Cd1 P1 Sb1 Sr2 [Cmc2_1], cell parameters taken from Sr2CdAsSb
functional: HSE
mean nearest-neighbour distance: 2.899 Å
average nearest-neighbor distance at the 6-coordinate P site: 2.973 Å

ordered MgS0.25Se0.25Te0.5 [Amm2]
functional: r²SCAN
crystal density: 3.341 g cm⁻³
mean nearest-neighbour distance: 2.589 Å
unit-cell edge length a: 4.346 Å
unit-cell edge length b: 8.695 Å
cell length c: 12.19 Å
average nearest-neighbor distance at the 4-coordinate Mg site: 2.659 Å

Hf2 S3 Se3 Ti1 [P1]
functional: HSE06+D3(BJ)
formation energy from the elements: -1.60 eV atom⁻¹

ordered Mg0.75Zn0.25Se0.5Te0.5 [R3m]
functional: HSE
V/N: 28.8 Å3/atom

La2RhNiB2N2 [P-4m2]
functional: LDA
electronic DOS in a window of about ±0.2 eV centered on the Fermi energy: 0.277 states/eV per atom

Al2 B5 N6 P1 [R3m], -1.5% (0001) biaxial strain
functional: PET-OMat-S (machine-learned potential)
softest optical mode frequency at q = 0 (negative if unstable): 109.9 1/cm

Br6 In2 Na1 Y1 [R3]
functional: HSEsol
computed minimum direct band gap: 4.151 eV

Ge1 O8 Ti1 Zr2 [Imm2]
functional: MACE-MPA-0 (machine-learned potential)
formation energy from the elements: -2.93 eV atom⁻¹